CsVN2 in Fd-3m (+1% uniaxial strain along [110]) was studied in vdW-DF3-opt1, where its volume equals 17.9 Å³ per atom.
Within PET-OMat-S+D3(BJ) (machine-learned potential), LiY$_{2}$RuO$_{6}$ in C2/m, monoclinic (at 10 GPa) is found to have a volume of 10.5 Å³ per atom.
Within HISS, SrCa$_{3}$Pt$_{2}$Pd in R3m, rhombohedral (R3m order with 25% unlike pairs) (remark: doubtful: it includes the strain energy of another functional's geometry) is found to have an energy relative to the R3m order with 50% unlike pairs of 4.985 meV/atom.
Within PBEsol, SrCuH4 in I4/mcm is found to have a formation energy of -0.08 eV per atom.